First-principles data

Task: estimate the ωB97M-V/SMD//B3LYP-D4 result for the aqueous oxidation of the Ga-As bond of Ga(OH)2(H2O)-AsH2 (a cluster model of GaAs) by Br2 (3 further explicit waters, etchant at 1 mol/L, multistep oxidation) (remark: this method missed its lab check; no saddle was found, so a constrained structure stands in for it; in ωB97M-V/SMD it lies below a neighboring minimum, so is no barrier from that side; includes the metal's uptake of water; the metal may hold too few waters).
Answer: ΔG‡(TS2) with respect to the separated reactants for As–Br bond formation at 25 °C -140.0 kJ mol⁻¹

Q: What does LAK ΔSCF on r2SCAN geometries give for an In atom (with a share of the trapped electrons; neighbours O at 2.04, 2.15, 2.29 and 2.29 Å; nearest metal Zn at 2.96 Å; 1.92 Å from the defect) at an O vacancy (charge 0; the missing O was bonded to 4 In; nearest metals In at 1.9 Å, In at 2.1 Å, In at 2.2 Å, In at 2.4 Å and Zn at 3.5 Å) in amorphous In-Zn-O with In:Zn = 1:1 (remark: not checked against measurements; a learned potential made the glass; it may ionize in a larger cell)?
A: The E_B(In 3d) − ⟨E_B(In 3d, defect-free film)⟩ is -0.70 eV.

Task: estimate the RPBE//rev-vdW-DF2 result for the reaction (EtCp)* → cyclo[C(CHCH3)CHCHCHCH]* + H* on Mo(110).
Answer: activation energy from the adsorbed reactant 0.35 eV

Task: estimate the ωB97M-V//r2SCAN+rVV10 result for MoO2Cl2 adsorbed on hydroxylated monoclinic HfO2(-111), with 2.3 terminal OH, 2.3 bridging OH and 2.3 H2O per nm² (coverage 0.76 per nm², intact) (remark: not checked against measurements; a bond of the surface opens).
Answer: ΔE_ads (negative means binding) -2.26 eV

Q: What does ωB97M-V//r2SCAN+rVV10 give for the reaction O-H* + HfCl4 → O-HfCl3* + HCl at a full inhibitor layer of trimethoxy(phenyl)silane (bound by SiPh(OMe)3 + H* → SiC8H11O2* + CH4O; 2.1 per nm²) on amorphous SiO₂ with 4.1×10¹⁴ OH/cm² (1.45 nm² supercell) (remark: not checked against measurements; one patch of a glass that a learned potential made; the slab has a lower form)?
A: The transition-state level, with the zero of energy at the separated reactants is -0.78 eV, the transition-state energy relative to the adsorbed state is 0.86 eV, the ΔE_TS = E_TS(with inhibitor) − E_TS(without inhibitor), best site on each surface is -0.07 eV, the ΔE_r for forming the adsorbed products from the non-interacting reactants is -1.13 eV and the reaction energy to the fully separated products, referenced to the separated reactants is -0.77 eV.

Task: estimate the LDA result for B-doped wurtzite GaN with B on 8.33% of cation sites (unstressed, disorder represented by a single Ga₄₄B₄N₄₈ quasirandom cell) (remark: not checked against measurements).
Answer: lattice parameter a 3.101 angstrom and unit-cell edge c 5.059 angstrom

Task: estimate the r2SCAN+rVV10 result for rock salt AlN with Be on 2.08% of the cation sites and O on 2.08% of the anion sites (stress-free, one quasi-random Al47BeN47O cell) (remark: not checked against measurements).
Answer: lattice parameter a 4.030 angstrom

Q: What does PBE0-D3(BJ) give for the gas-phase reaction V(NEtMe)4 + HF → VF(NEtMe)3 + HNEtMe (remark: not checked against measurements; the reactants first form a complex; the barrier from the reactants' complex may be much higher)?
A: The enthalpy of activation at 298 K (one step, relative to separated reactants) is -37.2 kJ mol⁻¹ and the ΔS‡ (298 K, 1 bar), one step, relative to separated reactants is -169 J/(mol K).

Q: What does LDA give for Sc-doped wurtzite GaN with Sc on 41.7% of cation sites ((0001) film, equibiaxial strain +3%, one SQS realization, cell contents Ga₂₈Sc₂₀N₄₈) (remark: not checked against measurements)?
A: The thickness-extensional coupling factor squared, k_t² is 37.3 %.

Q: What does LDA give for HfO₂:Sr (Pca2₁, 3.12% cation-site substitution, 1.56% of O sites vacant for charge balance) (uniform cation-plane-crossing switching path through Pbcm (oxygen crosses), (001) film, ε_biax = +3%, one quasirandom Hf₃₁SrO₆₃ cell) (remark: not checked against measurements)?
A: The transition-state energy for polarization switching, relative to the initial polar state is 152.4 meV per formula unit, the energy of the polarization-reversed state with respect to the starting state, for a fixed dopant arrangement is -0.1 meV per formula unit and the P_s = ΔP/2 along the c axis is 68.9 μC cm⁻².

Q: What does HSE06 on r2SCAN geometries give for an O atom (bonded to 3 Ga at 1.83 to 2.11 Å) in amorphous Ga₂O₃ (a-Ga₂O₃) (non-defective cell, melt-quench realization 2) (remark: such values missed their lab check; a learned potential made the glass)?
A: The oxygen-17 quadrupolar coupling C_Q is -4.14 MHz.

Task: estimate the r2SCAN+rVV10 result for ZrO₂:Ba (Pca2₁, 3.12% cation-site substitution, 1.56% of O sites vacant for charge balance) (uniform cation-plane-crossing switching path through Pbcm (oxygen crosses), (111) film, ε_biax = -2%, one quasirandom Zr₃₁BaO₆₃ cell) (remark: this method missed its lab check; real films switch at far lower fields).
Answer: homogeneous-switching coercive field from the path's steepest slope, forward 13.3 MV/cm and backward intrinsic coercive field (maximum-slope estimate from the switching path) 15.2 MV/cm

Task: estimate the r2SCAN on HSE06 geometries result for Al-site La (LaAl) in α-alumina (charge +1, spin 1/2, about C1 symmetry, nucleus: Al with 6 O at 1.78 to 2.05 Å, 2.01 Å from the atom with the most spin) (remark: the isotropic part lacks core polarization).
Answer: a_iso(²⁷Al) -10.8 MHz and axial part b of the aluminum-27 hyperfine interaction (A∥ = A_iso + 2b) 0.59 MHz

Task: estimate the transition-state theory on r2SCAN+rVV10 result for the etch step *ReO3 + *F → ReO3F(g) (the Re is an adatom, and takes F from the terrace) on Re(0001) at a terrace loading of 1.0 F/nm² (1.05 nm² surface cell) (remark: not checked against measurements; the products lie above the transition state).
Answer: log10(k/s⁻¹) for barrier crossing at 25 °C -3.7, log10(k/s⁻¹) for barrier crossing at 250 °C 3.5 and log10(k/s⁻¹) for barrier crossing at 600 °C 7.3

Task: estimate the scalar-relativistic CCSD(T) result for an isolated pair of neutral Li and Sr atoms (lowest electronic state found, relative to the separate atoms) (remark: not checked against measurements).
Answer: energy relative to the separated atoms at R = 0.8 Å 76.12 eV, energy relative to the separated atoms at R = 0.9 Å 52.67 eV, energy relative to the separated atoms at R = 1 Å 36.83 eV, energy relative to the separated atoms at R = 1.1 Å 25.89 eV, energy relative to the separated atoms at R = 1.2 Å 18.35 eV and energy relative to the separated atoms at R = 1.8 Å 3.672 eV

Task: estimate the ωB97M-V/C-PCM//B3LYP-D4 result for the aqueous silicon oxynitride etch step in which water breaks the Si-O bond of the model cluster Si(NHSiH₃)(OSiH₃)(OH)-OSiH₃ with the help of H₃PO₄ (extra explicit waters: 3, etchant: 1 M, mechanism: associative) (remark: this method missed its lab check).
Answer: Gibbs free energy barrier at 25 °C (largest rise from the reactants or any preceding minimum) 96.9 kJ mol⁻¹ and log10 of the Eyring rate constant per bond (s⁻¹) at 25 °C and 1 M etchant -4.2

Task: estimate the rev-vdW-DF2 result for CH3CH(CH2)NC(CH3)NCH(CH3)CH3 adsorbed on Co/Si-terminated CoSi(100).
Answer: net atoms-in-molecules (AIM) charge of the adsorbate -1.25 e, work function change upon adsorption at one adsorbate per 1.56 nm² -0.96 eV and highest harmonic vibrational frequency of the adsorbate 3112 cm-1

Task: estimate the transition-state theory on optB88-vdW//r2SCAN+rVV10 result for HfCl4 adsorbed on a full inhibitor layer of hexanethiol (bound by HexSH → C6H13S* + ½ H2; 5.7 per nm²), less one molecule per cell, on bare Ru(0001) (1.57 nm² cell) (remark: not checked against measurements; with estimated vibrations).
Answer: Arrhenius E_des for intact molecular desorption at 250 °C 0.57 eV, base-10 logarithm of the rate constant for desorption of the intact molecule in s⁻¹ at 150 °C 9.7, base-10 logarithm of the rate constant for desorption of the intact molecule in s⁻¹ at 250 °C 11.0 and base-10 logarithm of the rate constant for desorption of the intact molecule in s⁻¹ at 350 °C 11.9

Task: estimate the harmonic transition-state theory on r2SCAN+rVV10//rev-vdW-DF2 result for the reaction AlH(CH3)Br* → Al(CH3)Br* + H* on Al-terminated Al3Ti(110) (remark: the same calculation in rev-vdW-DF2 missed its lab check on barriers).
Answer: log10 k_f(200 °C) in s⁻¹ 11.4, log10 k_f(300 °C) in s⁻¹ 11.7, log10 k_f(400 °C) in s⁻¹ 12.0, log10 of the backward rate constant in site⁻¹ s⁻¹ at 300 °C and unit coverages 11.5 and common logarithm of the reaction probability per molecule striking the surface from the gas at 300 °C 0.0

Task: estimate the r²SCAN result for the C–Ge complex (CO–GeZr) in m-zirconia (net charge +2, at the O lattice position having 3 Zr atoms 2.05 to 2.16 Å away).
Answer: Zr Bader charge (one atom, 3.3 Å from the defect center) 2.67 e, O Bader charge (one atom, 3.4 Å from the defect center) -1.36 e, Zr Bader charge (one atom, 3.4 Å from the defect center) 2.59 e, O Bader charge (one atom, 3.6 Å from the defect center) -1.30 e, mean Bader charge on 2 O atoms at 3.8 Å from the defect centre -1.35 e and O Bader charge (one atom, 3.9 Å from the defect center) -1.30 e

Q: What does r2SCAN on r2SCAN+rVV10 geometries give for a C atom (bonded to 3 H and O; one of 4 alike) of intact adsorbed Hf(OMe)4 on amorphous Si3N4 with 4.3 NH2 and 4.3 NH per nm² (coverage 0.86 per nm²) (remark: one small patch, and a learned potential made the glass; the surface is metastable, as it has a lower form)?
A: The ground-state partial charge on C from Bader analysis is 0.51 e, the net Bader charge of the core-ionized carbon atom, core-hole charge included is -0.58 e, the Bader electrons gained by the adsorbate upon core-hole creation (overestimates the charge transfer) is 0.14 and the initial-state C 1s CLS range over like atoms (max − min) is 0.24 eV.

Q: What does PBE0-D3(BJ)//ωB97X-D3(BJ) give for the gas-phase dissociation SbH2(OEt) → SbH2 + OEt (remark: not checked against measurements; a structure keeps a stray imaginary mode)?
A: The ΔE_diss(0 K) is 2.54 eV.

Task: estimate the rev-vdW-DF2 result for the reaction Rh(acac)(cod)* + O* → Rh(acac)* + cyclo[CH(O)CH2CH2CHCHCH2CH2CH]* on Rh(111) (acac: acetylacetonate, cod: 1,5-cyclooctadiene) (remark: this method puts whole depositions too far uphill).
Answer: Δ_rE for separately adsorbed species 1.38 eV

Q: What does rev-vdW-DF2 give for F in place of one Nb atom 4.6 Å below the Nb(110) surface (F relaxes off the site) (remark: this method missed its lab check on pure metals)?
A: The energy to replace one niobium atom with fluorine, referred to gaseous HF less half a molecule of H₂ and to solid niobium is 1.80 eV.